Calculated properties

Formula & Space group & System & Method & Remark & Result \\
\hline
amorphous mixed oxide of indium, gallium and zinc in the atomic proportions 1:4:1 & - & Ga atom (with a share of the trapped electrons; neighbours O at 1.90, 1.91 and 1.93 Å; nearest metal In at 2.68 Å; 3.85 Å from the defect) at interstitial H (charge -1; as a hydroxyl; nearest metals Ga at 2.5 Å, In at 2.7 Å, In at 2.8 Å, In at 3.2 Å and Ga at 3.2 Å) & LAK ΔSCF on r2SCAN geometries & not checked against measurements; a learned potential made the glass; metals trap two of the electrons, and in HSE06 such forms are almost never as stable as charge +1; without the cell's charged background, about 0.2 eV higher per unit of positive charge & Ga 2p binding energy relative to the average for gallium in the defect-free film -1.18 eV \\
freestanding (010)-oriented Hf$_{0.5}$Zr$_{0.5}$O$_{2}$ thin film 6 cation layers thick, cut from the ferroelectric orthorhombic Pca2_1 phase & - & polar axis c, Hf and Zr in alternate planes, 2×1 cell, bare, doped with 1 Ge for Hf per 53 Å² cell, dopants in the middle layers & one-shot HSE06 on r2SCAN+rVV10 orbitals and geometries & not checked against measurements; the k-mesh can miss a band edge & IE (higher-E$_{vac}$ face) 8.91 eV; ionisation energy on the lower-vacuum-level side 8.67 eV; E$_{vac}$ − E$_{CBM}$ at the surface with the higher vacuum level 3.95 eV; χ (surface with lower E$_{vac}$) 3.71 eV; calculated electronic band gap (counting any surface states) 4.97 eV \\
Sc-N bond breaking by OH⁻(aq) in ScN modeled as a Sc(OH)F(H$_{2}$O)-NHSc(OH)$_{2}$(H$_{2}$O) cluster & - & 3 additional explicit water molecules, 1 M etchant, hydrolysis & PBE0-D3(BJ)/SMD//B3LYP-D4 & this method missed its lab check; the metal has fewer neighbors than in many solids, so may react far more easily than its film; the metal may hold too few waters; ωB97M-V's barriers on metals are below measured ones; forms with a further bridge, which can be much lower, were left out & ΔG‡(25 °C, largest rise from reactants or any earlier minimum) 48.6 kJ/mol; decadic logarithm of the Eyring–Polanyi rate per bond in s⁻¹ at 25 °C with etchant at 1 mol dm⁻³ 4.3 \\
second transition state (TS2) of In–As bond oxidation by H$_{2}$O$_{2}$ in water, In(OH)$_{2}$(H$_{2}$O)–AsH$_{2}$ InAs model cluster & - & 1 further explicit water, etchant at 1 mol/L, multistep oxidation; at this point: In-O forms & ωB97M-V/SMD//B3LYP-D4 & - & Wiberg bond index of the In–As bond to the leaving group 0.57; IAO charge on the central In atom 1.45 e; leaving As atom charge (IAO) 0.79 e; Wiberg index for the partially formed In-O bond 0.06 \\
amorphous mixed oxide of indium, gallium and zinc in the atomic proportions 1:1:2 & - & Zn atom (bonded to 4 O; 2.54 Å from the defect) at interstitial H (charge +1; as a hydroxyl; nearest metals Ga at 2.4 Å, Zn at 2.5 Å, Ga at 2.7 Å, Zn at 2.8 Å and In at 2.9 Å) & HSE06 on r2SCAN geometries & such values missed their lab check; a learned potential made the glass & C_Q(⁶⁷Zn) 19.7 MHz \\
excess Na atom in non-crystalline HfO$_{2}$ & - & in charge state +1, mean value across supercells & DD-PBE0 on r2SCAN geometries & not checked against measurements; a learned potential made the glass; a lower path may be missing & migration barrier over 10 Å from the lowest-energy site 2.76 eV \\
the reaction SiH3N(CH3)2* → SiH2N(CH3)2* + H* on Si-terminated CoSi2(111) precovered with 5.4 Co per nm² & - & 1.12 nm² cell & optB88-vdW//rev-vdW-DF2 & the same calculation in rev-vdW-DF2 missed its lab check on clean surfaces' barriers; the clean surface was searched harder than the layer; no saddle was found on the path; it binds differently on the clean surface; the clean surface's value is doubtful & ΔE$_{max}$ of the proposed path (covered − clean surface, gas-phase reference) -2.30 eV \\
TiSi$_{2}$ & P6$_{2}$22 & C40 structure, uniaxial tension along [10-10], all other stress components relaxed & RPBE & not checked against measurements & engineering tensile strain at peak stress 13.6 % \\
amorphous Al2O3 on amorphous InGaZnO4 & - & Al atom (bonded to 4 O at 1.71 to 1.78 Å; 4.9 Å from the defect's centre; 0.9 Å into the amorphous Al2O3 from the interface) at an O vacancy with added H (charge +3; 2.1 Å into the amorphous InGaZnO4 from the interface) in a stack & PBEsol ΔSCF on HSE06 geometries & atoms' shifts narrowly missed their lab check; one small model of the interface; includes a wider rearrangement of the stack; an unsure alignment; atoms move off their sites; the passivant doesn't stay bonded at the defect; the frozen core made Al's shifts 12% off in test molecules & Al 2p BE shift (reference: mean peak position inside the amorphous Al$_{2}$O$_{3}$, defect absent) 0.31 eV; initial-state contribution to the Al 2p core-level shift relative to the mean line position inside defect-free amorphous Al$_{2}$O$_{3}$ 0.38 eV; core-hole relaxation contribution to the Al 2p chemical shift vs. the defect-free a-Al$_{2}$O$_{3}$ interior average -0.07 eV \\
HfSiO4 & I41/amd & Ta on Si's site, with the pure elements as reservoirs & HSE06 hybrid DFT & a hybrid suits this metal reservoir poorly; not checked against measurements & defect formation energy E^f for a mid-gap Fermi level 2.13 eV; lowest-formation-energy charge state at midgap 1 e; defect formation energy at the valence band maximum (q = +1) -1.49 eV; defect formation energy at the valence band maximum (q = 0) 3.77 eV; defect formation energy at the valence band maximum (q = -3) 22.78 eV; defect formation energy at the valence band maximum (q = -4) 29.15 eV \\
Y-doped monoclinic HfO$_{2}$ (P21/c) with Y on 12.5% of cation sites and charge-compensating vacancies on 3.12% of O sites & - & on a (001) polar-phase template at -2% epitaxial strain, in its own energetically favored orientation, one Hf$_{28}$Y$_{4}$O$_{62}$ quasirandom configuration & r2SCAN+rVV10 & not checked against measurements & energy referenced to the polar Pca21 film -4.7 meV per formula unit \\
adsorbate-free hexagonal La$_{2}$O$_{3}$(0001) & - & band of the La-O stretch of O bonded to La and Mo (mixed with the Mo-O stretch of O bonded to three La and Mo; the higher in wavenumber of 2 such; one mode per cell) at the reacting site after the step MoO2Cl2 → MoO2Cl* + Cl*, 1.2 nm² surface cell & r2SCAN+rVV10 & such values missed their lab check in r2SCAN+rVV10; the product may have lower forms & ν̃_harm 463 cm⁻¹ \\
P at the Σ11 (113)[1-10] symmetric tilt grain boundary in bcc Mo & - & one solute atom per 0.99 nm² & r2SCAN meta-GGA & this method missed its lab check & segregation energy at the most stable site, relative to a substitutional site in bulk Mo (negative = favorable segregation) -2.22 eV \\
interstitial H near the interface of Al2O3 on In-terminated InP(001) & - & 1.7 Å into the InP from interface 2, the lower cation-terminated (001) face of InP against Al2O3, bonded to 1 P at charge +1, bonded to 1 P at charge -1 & HISS & one site in one model; one charge is only metastable; the same calculation in HSE06 missed its lab check & +1/0 CTL relative to the InP VBM 1.82 eV \\
monoclinic ZrO$_{2}$ & - & Mg replacing Zr paired with Mg replacing Zr, ground-state structure at each charge state q & HSE06 hybrid DFT & not checked against measurements & relaxation volume in charge state -2 with the Fermi level at the valence band maximum -1.8 Å^3; relaxation volume ΔV$_{rel}$ of the -2 charge state, Fermi energy at the conduction band edge -0.7 Å^3; gradient of formation energy against tensile biaxial strain, (001) plane, charge -2, p-type limit (E$_{F}$ at VBM) -47 meV/%; ∂E$_{form}$/∂ε for [100] uniaxial loading with free lateral relaxation, tensile strain positive, charge -2, Fermi energy at the VBM -82 meV/% \\
Al$_{8}$SbAs$_{7}$ & F-43m & Br replacing Sb, alloy with ordered site occupancies & r2SCAN meta-GGA & - & QTAIM charge of the Br atom with the defect in the +2 charge state -0.91 e; QTAIM charge of the Br atom with the defect in the 0 charge state -0.89 e \\
aqueous cleavage of the Ge-H bond of GeH3-H by F⁻ with NH4⁺ & - & 3 additional explicit water molecules, 1 M preassociated etchant, direct pathway without adduct formation & LC-ωPBE-D3(BJ)/SMD//B3LYP-D4 & this method missed its lab check; ωB97M-V's barriers for Ge and SiGe are far above those from measured etch rates & ΔG‡(25 °C, largest rise from reactants or any earlier minimum) 155.0 kJ/mol; log10 k (Eyring, per bond, k in s⁻¹, 25 °C, 1 M preassociated etchant) -14.4 \\
bare Ru(0001) & - & band of the twist of CH2 bonded to N and Ru (mixed with the rock of CH2 bonded to N and Ru; rock of CH3 bonded to N; one mode per cell) at the reacting site after the step NMe2* → MeN=CH2* + H* (earlier: NMe2 is adsorbed alone), 1.0 nm² cell & r2SCAN+rVV10 & such values missed their lab check in r2SCAN+rVV10; the product may have lower forms & ν̃_harm 1150 cm⁻¹; harmonic vibrational frequency upon H-to-D isotopic substitution 915 cm⁻¹ \\
amorphous Ga-Zn oxide (Ga:Zn = 1:5) & - & Zn atom (bonded to 4 O; 3.04 Å from the defect) at an O vacancy holding two H (charge +2; as one H on metal and a hydroxyl; the missing O was bonded to 4 Zn; nearest metals Zn at 1.9 Å, Zn at 1.9 Å, Zn at 2.3 Å, Zn at 2.9 Å and Zn at 3.1 Å) & HSE06 on r2SCAN geometries & such values missed their lab check; a learned potential made the glass & C_Q(⁶⁷Zn) 20.0 MHz \\
initially bare α-Al2O3(0001), then modified (added HF: 0.7 per nm²) & - & recoil ejection of F from the surface, kick along the outward normal to the F atom, which has 1 F-Al bond to the surface and is outermost, 1.37 nm² cell at 0 K & r2SCAN molecular dynamics & not checked against measurements; the fragment may still share charge with the slab where its flight was stopped; from the kinematics of one elastic head-on hit from behind, so not a sputtering threshold & He ion energy required to give the threshold recoil in a head-on elastic collision 14.0 eV; Ne ion energy required to give the threshold recoil in a head-on elastic collision 8.07 eV; Ar ion energy required to give the threshold recoil in a head-on elastic collision 9.23 eV; Kr ion energy required to give the threshold recoil in a head-on elastic collision 13.4 eV; Xe ion energy required to give the threshold recoil in a head-on elastic collision 18.3 eV; threshold incident electron energy E$_{th}$ for knock-on ejection 65.6 keV \\
amorphous In-Ga-O with In:Ga = 1:2 & - & O atom (bonded to 2 In and 2 Ga; 3.82 Å from the defect) at an O vacancy holding one H (charge -1; as H on metal; the missing O was bonded to 3 In and 1 Ga; nearest metals Ga at 1.8 Å, In at 2.2 Å, In at 2.4 Å, In at 2.7 Å and Ga at 2.8 Å) & LAK on r2SCAN geometries & such values missed their lab check; a learned potential made the glass; metals trap two of the electrons, and in HSE06 such forms are almost never as stable as charge +1; includes a lasting rearrangement of the glass & ¹⁷O quadrupolar coupling constant C_Q -3.03 MHz \\
InSb & - & Li replacing In & r2SCAN+rVV10 with HSE06 band edges + a hydrogenic model with r2SCAN's band mass & an unsure finite-size correction; spin-orbit coupling matters here, and is left out; this method missed its lab check & (0/-1) thermodynamic transition level above the valence band edge 0.02 eV; (0/-1) thermodynamic transition level below the conduction band edge 0.34 eV; (-1/-2) thermodynamic transition level above the valence band edge 0.07 eV; (-1/-2) thermodynamic transition level below the conduction band edge 0.29 eV \\
freestanding (111)-oriented monoclinic HfO$_{2}$ (P21/c) thin film with a thickness of 6 cation layers & - & bare, doped with 1 Al for Hf and 1 interstitial H per 49 Å² cell, dopants in the middle layers & r2SCAN+rVV10 & not checked against measurements & mean Al ECoN 5.7; average Al bond length 1.945 Å; average atoms-in-molecules (AIM) charge on aluminum 2.52 e; shortest d(Al–H) 2.25 Å; mean change in the vectors of bonds distant from the dopant sites 0.04 Å \\
Al(CH$_{3}$)$_{2}$(ads) on (Al,Rh)-terminated RhAl(110) with F preadsorbed at 11.9 nm⁻² & - & supercell area of 1.01 nm² & optB88-vdW//rev-vdW-DF2 & the same calculation in rev-vdW-DF2 missed its lab check on clean surfaces; the surface itself rearranges; the layer rearranges into a lower form than its reference; an adsorbed state may be short-lived; the layer has a lower arrangement that the search missed; may include a further rebuilding of the surface; it binds differently on the clean surface & E$_{ads}$ − E$_{ads}$(clean surface), positive if weaker -1.50 eV \\
antipolar HfO$_{2}$ (orthorhombic, Pbca, No. 61) with site occupancies of 3.12% La (cation) and 1.56% H (anion) & - & fully relaxed Hf$_{31}$LaO$_{63}$H supercell, one special quasi-random structure & DFT (PBEsol) & not checked against measurements & relative energy with respect to the ferroelectric Pca2_1 phase -13.3 meV per formula unit \\
regular Si-Si bond near the Si$_{4}$O$_{5}$N$_{2}$/Si(001) interface & - & 1.0 Å into the Si from interface 1, total charge 0, reaction: Si-Si + H2S → Si-SH + H-Si & HSE06 + transition-state theory with a kT/h prefactor & one path at one site in one model; not checked against measurements & log₁₀ of the forward reaction rate (s⁻¹) including zero-point energy at 125 °C -8.6; log₁₀ of the forward reaction rate (s⁻¹) including zero-point energy at 400 °C 0.4; log10 k_−1 (k_−1 in s⁻¹, reverse step, ZPE-corrected) at 125 °C 0.0; log10 k_−1 (k_−1 in s⁻¹, reverse step, ZPE-corrected) at 400 °C 5.5 \\
Si$_{3}$N$_{4}$ & P6$_{3}$/m & cleavage through a sheet of interstitial H in the (10-10) plane, structure type: β-Si$_{3}$N$_{4}$, 4.53 H/nm² = 1 per in-plane primitive cell, net cell charge: 0, interlayer distance at cut: 1.24 Å, termination: Si on both sides & r2SCAN meta-GGA & the guest affects this cut only indirectly & max. atomic magnetic moment (rigid opening displacement δ = 0.25 Å) 0.37 μ_B; max. atomic magnetic moment (rigid opening displacement δ = 0.45 Å) 0.37 μ_B; max. atomic magnetic moment (rigid opening displacement δ = 0.65 Å) 0.37 μ_B; max. atomic magnetic moment (rigid opening displacement δ = 0.9 Å) 0.36 μ_B; max. atomic magnetic moment (rigid opening displacement δ = 1.4 Å) 0.36 μ_B; max. atomic magnetic moment (rigid opening displacement δ = 2.2 Å) 0.36 μ_B \\
gaseous Co(NO)(PMe3) & - & name: nitrosyl(trimethylphosphine)cobalt & ωB97M-V//ωB97X-D3(BJ) & not checked against measurements; spin-contaminated; a structure keeps a stray imaginary mode & AEA 0.27 eV \\
the reaction H2* + I* → HI* + H* on Al-terminated Al3Ti(110) precovered with 6.4 I per nm² & - & 1.4 nm² cell & optB88-vdW//rev-vdW-DF2 & the same calculation in rev-vdW-DF2 missed its lab check on clean surfaces' barriers; the layer has a lower arrangement that the search missed; the surface itself rearranges; a reactant or product has no intact minimum & reverse activation barrier from the separately adsorbed products 0.74 eV \\
aqueous cleavage of the Ge-Ge bond of Ge(OGeH3)2(GeH3)-GeH3 (a cluster model of germanium under its native oxide) by HF & - & plus 3 explicit H2O, etchant conc. 1 M, proceeding associatively & r2SCAN-D4/SMD//B3LYP-D4 & this method missed its lab check & G$_{rel}$ of the reactant complex (RC) at 25 °C, with the infinitely separated reactants set to zero 13.3 kJ/mol; free energy of TS1 with respect to the isolated reactants at 25 °C (Ge–F formation with 2 H transfers) 58.7 kJ/mol; relative Gibbs energy of intermediate 1 (adduct, 25 °C, separated reactants = 0) 51.7 kJ/mol; free energy of intermediate 2, with the bond cleaved and a new group on the centre, relative to the isolated reactants at 25 °C 105.1 kJ/mol; Gibbs free energy of TS3 (H transfer) relative to the separated reactants at 25 °C 102.1 kJ/mol; ΔG of the product complex vs. separated reactants (25 °C) 4.2 kJ/mol \\
NbAl3 & I4/mmm & D022 structure, in hydrostatic tension & DFT (PBEsol) & not checked against measurements & theoretical strength in hydrostatic tension at the first true-stress peak 22.8 GPa; mean linear engineering strain corresponding to the ideal strength 16 % \\
bilayer of α-In$_{2}$Se$_{3}$-type In$_{2}$S$_{3}$, top layer fourfold side down and bottom layer fourfold side up, sliding from AcBbA BcCaB to AcBbA CaAbC stacking & - & out-of-plane pressure of 2 GPa, stacking labeled bottom to top, anions in uppercase & DFT-LDA & not checked against measurements; a layer's own planes slip at some shifts, so it may keep its form only by symmetry & in-plane lattice constant held at the single-layer value 3.824 Å; change in electrostatic potential difference across the slab (vacuum above minus vacuum below) -24.0 mV; switchable out-of-plane polarization P_2D (half the absolute change in dipole per area) 0.106 pC/m \\